Computed values

Compound  Space group  Method  Formation energy [eV per atom]  experimental value
DyTaO4  C2/c  r²SCAN  -3.58  -
hexagonal RbAgSe  P6₃/mmc  r2SCAN+rVV10  -0.80  -
tetragonal FeNiBe₂  P4/mmm  r²SCAN  -0.28  -
tetragonal Pd₃Zn₂Al  P4/mmm  r²SCAN  -0.70  -
TlAtF6  R-3  r²SCAN  -1.91  -
cubic chromous sulfide (CrS)  F4̄3m  r²SCAN  -0.70  CrS (monoclinic, C2/c): formation enthalpy -155.6 kJ/mol (298 K)
LaAu5O8  I-4  r²SCAN  -0.80  -
rhombohedral Ag₂Sr₈Se₉  R3̄m  GGA-PBE  -1.76  -
MgSiF6  P312  r²SCAN  -3.60  -
rhombohedral ScTaCo₂Sb₂  R3m  GGA-PBE  -0.58  -
TiCoBe2  R-3m  r²SCAN  -0.25  -
orthorhombic LuYBr₆  Amm2  r2SCAN+rVV10  -2.07  -